Simulation summary

Compound, Space group, System, Functional, Remark, Result
Ba2AlTaO6, Fm-3m, -, PET-OMat-S (machine-learned potential), -, lowest zone-center optical phonon frequency (negative if imaginary) 132.8 cm-1; orientation-averaged phonon thermal conductivity at 300 K 6.697 W/mK; direction-averaged lattice contribution to the thermal conductivity at 300 K with every element isotopically pure 6.721 W/mK
copper germanium selenide, "P31m, trigonal", -, PET-OMat-S (machine-learned potential), -, lowest zone-center optical phonon frequency (negative if imaginary) 42.34 cm-1
Mg2LuAg, "F-43m, cubic", -, HSE06, -, average DOS within approximately ±0.2 eV of the Fermi level 0.455 states/eV per atom; mean Fermi velocity ⟨v_F⟩ 6.220 10⁵ m/s
Mg2HgZnSe4, "Pmm2, orthorhombic", -, PET-OMat-S (machine-learned potential), -, K_0 46 GPa
Mn2CoGa, "F-43m, cubic", -, MS2, "doubtful: the run may have ended in a false, metastable or unconverged electronic or spin state", average DOS within approximately ±0.2 eV of the Fermi level 0.286 states/eV per atom; mean Fermi velocity ⟨v_F⟩ 6.002 10⁵ m/s; spin polarization around the Fermi energy 68.45 %; highest spin moment of any atom 3.554 Bohr magnetons
Ta5MoN6, "P-62m, hexagonal", -, PBEsol, -, elastic stiffness c33 829.2 GPa; elastic stiffness c44 223.8 GPa; ν_H 0.227; longitudinal wave velocity of the polycrystalline aggregate 6.943 km s⁻¹; transverse sound velocity v_t of the polycrystalline aggregate 4.127 km s⁻¹; Debye temperature derived from elastic moduli 621.1 K
strontium orthoplumbate, "I4/mmm, tetragonal", on the lattice of Sr2GeO4, r2SCAN, -, lowest zone-center optical phonon frequency (negative if imaginary) -68.11 cm-1; mean high-frequency relative permittivity 3.969; zero-frequency electronic refractive index (directional average) 1.992; double refraction (n_e − n_o) 0.034
La2CoNiS6, R-3, -, PBEsol, -, formation energy from the elements -1.2 eV/atom
CaMgAgAuZn, "C222_1, orthorhombic", -, PBEsol+D3(BJ), -, average volume per atom 20 Å³ per atom
L12 titanium trialuminide, "Pm-3m, cubic", +1% biaxial strain in the (001) plane, PET-MAD-S 1.6 (machine-learned potential), without LO-TO splitting, highest phonon wavenumber at q = 0 (without LO–TO splitting) 360 cm-1
YNi2SiP, "I4mm, tetragonal", -, r2SCAN, without LO-TO splitting, highest phonon wavenumber at q = 0 (without LO–TO splitting) 404 cm-1
In6NP2As3, "P3m1, trigonal", -, r2SCAN, -, a 4.148 Å; cell parameter along the c axis 20.38 Å; density 5.413 g/cm^3; avg. NN distance r_NN 2.490 Å; min. In–1NN distance 2.165 Å; maximum first-shell bond length around indium 2.635 Å